Calculated properties

Crystal	Symmetry	System	Theory	Remark	Result
GaAs(110) passivated with one OH group on every outermost Ga and one H atom on every outermost As	-	band of the symmetric Si-C stretch of CH3 bonded to Si (one mode per cell) at the reacting site after the step O-H* + SiMe3(NMe2) → O-SiMe3* + HNMe2, simulation cell of 1.4 nm²	GGA-PBEsol	the product may have lower forms	harmonic vibrational frequency 614 cm⁻¹
amorphous InGaZnO4 with 6.9 OH per nm²	-	band of the O-H stretch of hydrogen-bonded OH bonded to Ga and In (one mode per cell) at the reacting site after the step O-GaMe2* + H2O → O-GaMe(OH)* + CH4 (earlier: GaMe3 binds at O-H and loses Me as CH4), 1.2 nm² cell	r2SCAN+rVV10	one small patch, and a learned potential made the glass; the product may have lower forms	average length of the stretching bonds 0.979 Å; Cartesian harmonic force constant k coupling the two atoms along their bond 42.1 eV/Å²; H···O hydrogen-bond length 1.92 Å
hexagonal TaSi2	P6222, No. 180	P in an interstitial position (P_i), ground-state configuration, P adjacent to 4 Si and 4 Ta, for PH3 reacting to give dissolved P and free H2	r²SCAN	not checked against measurements	solution energy E_sol excluding zero-point energy 4.12 eV; ZPE-corrected solution energy 3.95 eV
N on O's site in amorphous In-Ga oxide (In:Ga = 1:5)	-	at an O site originally bonded to Ga at 1.84 Å, Ga at 1.85 Å, Ga at 2.14 Å	HSE	a learned potential made the glass; not checked against measurements, and a related check on crystals missed; the RPA puts such levels lower in energy; one site in one model	E_CBM - E(1+/1-) 0.85 eV
a shorted capacitor of polar (Pca21) Hf0.5Zr0.5O2 (001) between Ti-ended TiN(111) electrodes	-	8 cation planes thick, ordered alloy, rock-salt TiN strained to fit the film, abrupt single-domain model, polarization counted from cubic fluorite, with Ru in place of the metal of the electrode's first plane at its top interface, polarized away from the top interface, planes counted from the interface that the polarization points away from	r2SCAN+rVV10	not checked against measurements; the film became distorted at an interface	mean Bader charge per cation in cation plane 1 2.49 e; mean Bader charge per cation in cation plane 2 2.67 e; mean Bader charge per cation in cation plane 3 2.67 e; mean Bader charge per cation in cation plane 4 2.67 e; mean Bader charge per cation in cation plane 5 2.67 e; mean Bader charge per cation in cation plane 6 2.64 e
germanium dangling bond with two Ge neighbors and one O neighbor, near the interface between Ge(001) and Al2O3	-	0.3 Å into the Ge from interface 2, the lower (001) face of Ge against Al2O3, total charge 0, reaction: Ge-H + HF → Ge-F + H2	HSE	one path at one site in one model; the reactants have a lower arrangement; not checked against measurements	E(initial) w.r.t. isolated passivated site (q = 0) + gas-phase HF 0.35 eV
formation of Zn(CH2)(CH3) and HCl from Zn(CH3)2 and a free Cl atom via gas-phase abstraction	-	-	PW6B95-D3(BJ)//ωB97X-D3(BJ)	the same calculation in ωB97M-V missed its lab check on activation energies; the saddle lies below the separated products	activation enthalpy at 298 K relative to the separated reactants on the doublet surface -31.0 kJ/mol
extra In atom at an interstitial site near the amorphous HfO2/amorphous In3GaZn2O8 interface	-	0.7 Å into the amorphous In3GaZn2O8 from interface 1, bonded to 5 O at charge +3, bonded to 1 Hf + 3 O + 1 Zn at charge +1, Fermi level at the VBM of amorphous In3GaZn2O8, against tetragonal In	HISS	one site in one model; a hybrid's energy for a metal is a doubtful reference; not checked against measurements	E_form(q = +3) -7.04 eV; E_form(q = +2) -3.58 eV; E_form(q = +1) -1.22 eV
ZnTe	-	Pt substitutional on Zn (Pt_Zn)	DD-RSH-CAM	-	0–0 transition energy for electron capture starting from charge state 0 1.64 eV; structural relaxation energy after a defect of charge 0 captures an electron 0.22 eV; ⟨ħω⟩ (e⁻ capture, initial q = 0) 17 meV; Huang–Rhys factor (lower bound) for electron capture in the 0 charge state 12.9; classical energy barrier to non-radiative electron capture by the defect in charge state 0 2.33 eV; PL peak position for radiative electron capture by the 0 charge state 1.43 eV
aqueous germanium–germanium bond oxidation in the GeH2(OH)–GeH3 cluster model of Ge with ClO⁻ as the oxidant	-	microsolvated by 3 additional H2O, c(etchant) = 1 mol/L, oxidation in multiple steps	ωB97M-V/SMD//B3LYP-D4	this method missed its lab check; no saddle was found, so a constrained structure stands in for it	electronic energy ΔE of the first TS (formation of the germanium-oxygen bond) with the isolated reactants as zero -26.2 kJ/mol
an extra Fe atom in amorphous Al2O3	-	charge +2, mean over cells' lowest sites	r²SCAN	a learned potential made the glass	Bader effective charge of Fe, positive for electron loss 1.39 e; total magnetic moment 4 μ_B
an O vacancy near the interface of Al2O3 on As-terminated In0.5Ga0.5As(001)	-	2.8 Å into the amorphous Al2O3 from interface 1, the upper As-terminated (001) face of In0.5Ga0.5As against Al2O3, total charge 0, reaction: the O vacancy + H2 → 2 H on its cations	r2SCAN+rVV10	one path at one site in one model; not checked against measurements	activation energy of the forward reaction 0.95 eV; reverse barrier 1.72 eV; energy change of the reaction (products minus reactants) -0.76 eV
MoS2 monolayer with 2.9 added Cl atoms/nm²	-	recoil ejection of Cl from the surface, T = 0 K, cell area A = 1.40 nm², E_recoil = 3.439 eV, outward and ⊥ surface, outermost Cl bound to 1 surface Mo, single trajectory	r2SCAN molecular dynamics	-	restoring force on the chlorine atom at t = 14 fs 2.17 eV/Å; restoring force on the chlorine atom at t = 27.08 fs 1.78 eV/Å; restoring force on the chlorine atom at t = 47.06 fs 0.99 eV/Å; restoring force on the chlorine atom at t = 71.87 fs 0.46 eV/Å
Q³ α-cristobalite SiO2(101) surface (4.9 SiOH nm⁻²)	-	gain peak (mostly the antisymmetric Si-O stretch of O bonded to two Si) in the infrared difference spectrum (after less before, reacting groups only, field normal to the surface, 20 cm-1 line width) of the step Si-O-H* + HfCl4 → Si-O-HfCl3* + HCl (earlier: SiCl4 binds at O-H and loses Cl as HCl, then H2O replaces the grafted group's Cl with OH, releasing HCl (three times)), simulation cell of 1.6 nm²	r2SCAN+rVV10	such values missed their lab check in r2SCAN+rVV10; the product may have lower forms	harmonic vibrational frequency 1176 cm⁻¹
amorphous indium-zinc oxide (1:5 In:Zn)	-	Zn atom (with a share of the trapped electrons; neighbours O at 1.99, 2.02 and 2.05 Å; nearest metal In at 2.74 Å; 3.77 Å from the defect) at interstitial H (charge -1; as a hydroxyl; nearest metals Zn at 2.4 Å, Zn at 2.5 Å, Zn at 2.7 Å, Zn at 2.8 Å and In at 2.8 Å)	LAK ΔSCF on r2SCAN geometries	not checked against measurements; a learned potential made the glass; it may ionize in a larger cell; metals trap two of the electrons, and in HSE06 such forms are almost never as stable as charge +1; includes a lasting rearrangement of the glass; without the cell's charged background, about 0.2 eV higher per unit of positive charge	ΔE_B(Zn 2p) with respect to the pristine-film Zn average -0.10 eV
atomic H adsorbed on Si-terminated NbSi2(10-12) precovered with 5.2 I per nm²	-	1.53 nm² cell	optB88-vdW//rev-vdW-DF2	the same calculation in rev-vdW-DF2 missed its lab check on clean surfaces	E_form (ref. H2(g)) -0.28 eV; E_ads − E_ads(clean surface), positive if weaker 0.15 eV
monoclinic ZrO2	P21/c, No. 14	Sr–C complex (Sr_Zr–C_O), charge -1, spin 1/2, on the O site with 3 Zr at a mean 2.09 Å, about C1 symmetry, nucleus: O with 1 C at 1.44 Å and 3 Zr at 2.22 to 2.25 Å, 1.44 Å from the atom with the most spin	r2SCAN on HSE06 geometries	in a test radical the isotropic part was over 25% off the all-electron value	isotropic ¹⁷O HFCC -20.6 MHz; uniaxial hyperfine constant b of the oxygen-17 nucleus (A∥ = a + 2b) -11.5 MHz
near-interface Ge2O≡Ge• center with added Br in GeO2/Ge(001)	-	in the germanium, 0.8 Å away from interface 1	r²SCAN	one site in one model; the site was built around H, so may be tight; a lower structure may be missing; not checked against measurements	binding energy of Br relative to a free Br atom (positive if bound), charge state 0 before and after binding 2.09 eV; bromine binding energy referenced to the free atom for a Fermi level at the germanium valence band edge (positive when bound) 2.09 eV; dissociation energy to release a free Br atom with the Fermi level at midgap of Ge (positive if bound) 2.01 eV; E_b vs. free Br atom (E_F = E_C of Ge, positive if bound) 1.88 eV
ClF3 adsorbed on the clean InP(110) surface	-	non-dissociative adsorption, θ = 0.68 nm⁻²	r2SCAN+rVV10	this method missed its lab check; at best metastable, as a reacted form is lower in r2SCAN+rVV10	E_slab+ads − E_slab − E_ads,free -1.47 eV
rutile TiO2	P42/mnm	Al on Ti's site next to F on O's site, charge -1, spin 1/2, about C1 symmetry, nucleus: F with 1 Al at 1.91 Å and 2 Ti at 2.18 to 2.20 Å, part of the defect, 4.44 Å from the atom with the most spin	HSE	in a test radical the isotropic part was over 25% off the all-electron value	Fermi contact hyperfine constant for ¹⁹F -0.69 MHz; anisotropic ¹⁹F hyperfine constant b (A∥ = a + 2b) 0.44 MHz
α-Al2O3	R-3c	Zn on Al's site next to Zr on Al's site, charge +1, spin 1/2, about C1 symmetry, nucleus: O with 3 Al at 1.86 to 1.94 Å and 1 Zn at 2.20 Å, 2.7 Å from the atom with the most spin	PBEsol on HSE06 geometries	-	isotropic ¹⁷O HFCC -3.18 MHz; uniaxial hyperfine constant b of the oxygen-17 nucleus (A∥ = a + 2b) -5.34 MHz; ¹⁷O NQCC 2.28 MHz; N↑ − N↓ in the atom's Voronoi cell 0.032 electrons
triclinic ordered GeSe0.25S0.75	P-1, No. 2	Al substitutional on Ge (Al_Ge), ordered alloy, Wyckoff position 2i, coordinated by 3 S at an average distance of 2.44 Å	HSE	a charge may not be stable; not checked against measurements	E(1+/0) - E_VBM 0.79 eV; E_CBM - E(1+/0) 0.85 eV; E(0/1-) - E_VBM 0.82 eV; E_CBM - E(0/1-) 0.81 eV
decomposition of adsorbed CH3C(O)2CC(O)O to adsorbed CH3C(O)O and adsorbed CC(O)O on the Rh(100) surface	-	-	harmonic transition-state theory on rev-vdW-DF2	this method missed its lab check on barriers	log10 of the forward rate coefficient in s⁻¹ at 200 °C 6.2; log10 of the forward rate coefficient in s⁻¹ at 300 °C 7.5; log10 of the forward rate coefficient in s⁻¹ at 400 °C 8.5; lg(k_rev/s⁻¹) at 300 °C, site-normalised, unit coverages -2.0
In2O3 (Ia-3) with H on 1.04% of the O sites (4.8×10²⁰ cm⁻³)	-	periodic array of neutral dopants, at the undoped r2SCAN lattice, no spin-orbit coupling	LAK on r2SCAN geometries	not checked against measurements	doping-induced valence band edge shift (aligned at the host cores) -0.011 eV; unfolded weight at the valence band edge E_v 97 %; percentage contribution of hydrogen to the valence band maximum (VBM) 0.0 %; conduction-band shift ΔE_c relative to the undoped crystal, aligned at the host cores 0.098 eV; retained spectral weight at the conduction band minimum (CBM) 96 %; H character of the CBM 1.2 %
hexagonal WC	P-6m2, No. 187	Ga diffusion via vacancies, replacing tungsten, with a tungsten-site vacancy as its partner	RPBE on r2SCAN geometries	not checked against measurements; activation energies built on it missed their lab check	E_m in the (001) plane 3.17 eV; upper bound on the migration barrier for three-dimensional diffusion 4.02 eV; highest saddle-point energy for solute jumps, relative to the most stable solute–vacancy pair 0.75 eV
cubic Ni3Si	Pm-3m, No. 221	Ca solute, element-rich limits at μ_i = μ_i(pure element) or where a vacancy formation energy reaches zero, other compounds neglected	optB86b-vdW on r2SCAN geometries	the same calculation in r2SCAN missed its lab check; this route is in doubt	Q (V_Ni mechanism, equilibrium, Ni-rich, from the most stable site) 3.76 eV; equilibrium activation energy Q for diffusion via Ni vacancies in the Si-rich limit, measured from its lowest-energy site 1.54 eV
reaction Mo(PhEt)2(g) → Mo(s) + 2 PhEt(g)	-	PhEt: ethylbenzene	optB88-vdW//rev-vdW-DF2	this method missed its lab check, putting depositions too far uphill	ΔE_elec of reaction -1.43 eV; free energy change of the reaction at 200 °C, 1 bar of each gas -2.40 eV; free energy change of the reaction at 300 °C, 1 bar of each gas -2.60 eV; free energy change of the reaction at 400 °C, 1 bar of each gas -2.80 eV
bcc W Σ5 (210)[001] symmetrical tilt grain boundary containing O	-	solute in interstitial positions, 1.11 per nm² of boundary area	r2SCAN + Landauer transport	this method missed its lab check on pure metals' clean boundaries; may not be converged	excess specific resistance relative to the clean boundary 0 fΩ m²; area-normalized resistance 1.42 fΩ m²; average probability of electron reflection 54.7 %; area-normalized Landauer conductance 0.3857 ×10¹⁵ S/m²
amorphous gallium-zinc oxide (2:1 Ga:Zn)	-	O atom (bonded to 2 Ga and 1 Zn; 3.58 Å from the defect) at interstitial H (charge -1; as H on metal; nearest metals Ga at 1.5 Å, Zn at 2.4 Å, Ga at 2.5 Å, Ga at 2.9 Å and Ga at 3.3 Å)	LAK on r2SCAN geometries	such values missed their lab check; a learned potential made the glass; usually not the lowest form at this charge	¹⁷O quadrupole coupling constant (C_Q) 2.97 MHz
the reaction Me-amd* → CH3NC(CH3)NCH2* + H* on Al-terminated Ni2Al3(10-11)	-	Me-amd: N,N'-dimethylacetamidinate	rev-vdW-DF2	-	C–H distance in the transition state, breaking bond 1.65 Å; absolute value of the transition-state imaginary frequency, frozen slab 690 cm⁻¹; Bader charge on the adsorbate in the transition state (net) -2.44 e; ZPE correction to the forward barrier -0.20 eV
Si-O bond breaking by H3PO4 (aqueous, SiO_xN_y cluster model SiF3-OSi(NH2)3)	-	3 added explicit waters, c(etchant) = 1 mol/L, along the associative path	LC-ωPBE-D3(BJ)/SMD//B3LYP-D4	this method missed its lab check	Gibbs energy of activation at 25 °C taken as the largest increase from the reactants or any preceding minimum 28.6 kJ/mol; log10(k_Eyring/s⁻¹) per bond at 25 °C with 1 mol/L etchant 7.8
Ga2O3 (amorphous)	-	O atom (bonded to 3 Ga at 1.85 to 2.02 Å), defect-free, melt-quenched sample 5	HSE06 on r2SCAN geometries	such values missed their lab check; a learned potential made the glass	¹⁷O quadrupole coupling constant (C_Q) 6.21 MHz